According to hybrid DFT (HSE06), a pair made of zirconium substituting for hafnium and a hafnium-site vacancy (Zr_Hf–V_Hf) in monoclinic HfO2 (remark: Zr_Hf–v_Hf(-4) may not be converged; v_Hf(-4) may not be converged) has a binding energy (positive if they attract) (Fermi level at mid-gap) of 0.09 eV and a binding energy (positive if they attract) (Fermi level at the conduction band's bottom) of -0.01 eV.